trigonal CsSrInI$_{6}$ (space group No. 149) / GGA-PBEsol / average electron effective mass: 0.69 mₑ
Cs2AgPBr6 (space group Fm-3m) / AM05 / average electron effective mass: 0.23 mₑ
orthorhombic ordered Mg$_{0.25}$Zn$_{0.75}$F$_{2}$ (space group No. 71) / DFT-LDA / average electron effective mass: 0.45 mₑ
cubic Mg$_{2}$AlNbO$_{6}$ (space group No. 225) / SOGGA / average electron effective mass: 0.31 mₑ
rhombohedral Ag$_{3}$SbTe$_{3}$ (space group No. 161) / r²SCAN / average electron effective mass: 0.33 mₑ
monoclinic MgAlSiN$_{3}$ (space group No. 4) / vdW-DF-cx / average electron effective mass: 0.35 mₑ
monoclinic Na$_{2}$YSbO$_{4}$ (space group No. 10) / GGA-PBEsol / average electron effective mass: 0.43 mₑ
tetragonal Pb$_{4}$Zr$_{3}$O$_{10}$ (space group No. 139) / r2SCAN+rVV10 / average electron effective mass: 0.42 mₑ
Zn2CdHgS3Se (space group Pm) / r2SCAN+D4 / average electron effective mass: 0.12 mₑ
monoclinic Sr$_{2}$Ag$_{2}$S$_{2}$Se (space group No. 12) / r²SCAN / average electron effective mass: 0.28 mₑ
rhombohedral LiScAlBiO$_{6}$ (space group No. 146) / r2SCAN+D3(BJ) / average electron effective mass: 0.48 mₑ
triclinic ordered RbInSi$_{0.5}$Ge$_{1.5}$O$_{6}$ (space group No. 1) / HLE16 / average electron effective mass: 0.46 mₑ
trigonal GaB$_{2}$As$_{2}$Sb (space group No. 156) / DFT-LDA (remark: doubtful) / average electron effective mass: 0.33 mₑ
hexagonal AuCuGa$_{2}$O$_{4}$ (space group No. 187) / WC (remark: doubtful: the gap is so narrow that the bands may be inverted) / average electron effective mass: 0.41 mₑ
trigonal HfMoWO8 (space group P3m1, no. 156) / MVS / average electron effective mass: 0.95 mₑ
NaIrTe2 (space group P-3m1) / SG4 / average electron effective mass: 0.21 mₑ
triclinic Mg$_{2}$SiSeS$_{3}$ (space group No. 1) / HSE / average electron effective mass: 0.41 mₑ
tetragonal NaBiOTe (space group No. 129) / HSE / average electron effective mass: 0.19 mₑ
triclinic HgHCl (space group No. 1) / HSE06+D3(BJ) / average electron effective mass: 0.60 mₑ
monoclinic Ge$_{2}$BiGaSe$_{5}$ (space group No. 8) / TASK / average electron effective mass: 0.38 mₑ
Ca4Zn2SbAsBi2 (space group Cm) / optB88-vdW (remark: doubtful: the gap is so narrow that the bands may be inverted) / average electron effective mass: 0.32 mₑ
trigonal TiW$_{2}$O$_{8}$ (space group No. 164) / vdW-DF-C09 / average electron effective mass: 0.83 mₑ
triclinic ordered AlTe$_{0.5}$Se$_{0.5}$At (space group No. 2) / TASK (remark: doubtful) / average electron effective mass: 0.42 mₑ
Sr3PbO4 (space group I4mm) / DFT-LDA / average electron effective mass: 0.58 mₑ
orthorhombic Cd$_{2}$HfO$_{4}$ (space group No. 65) / GGA-PBEsol / average electron effective mass: 0.24 mₑ
monoclinic K$_{2}$ThSnSe$_{2}$S$_{2}$ (space group No. 10) / r²SCAN / average electron effective mass: 0.82 mₑ
monoclinic AgBO$_{2}$ (space group No. 15) / r2SCAN+rVV10 / average electron effective mass: 0.69 mₑ
Ba4ZnCdAs4 (space group Cm) / rev-vdW-DF2 / average electron effective mass: 0.12 mₑ
tetragonal CsAuC$_{2}$ (space group No. 131) / HSE / average electron effective mass: 0.37 mₑ
K3Mg2BiO6 (space group C2/m) / r²SCAN / average electron effective mass: 0.53 mₑ
trigonal Na$_{2}$ThP$_{2}$ (space group No. 164) / r2SCAN+SOC / average electron effective mass: 0.66 mₑ
hexagonal ordered Cs$_{0.5}$Rb$_{0.5}$ScO$_{2}$ (space group No. 187) / r²SCAN / average electron effective mass: 0.49 mₑ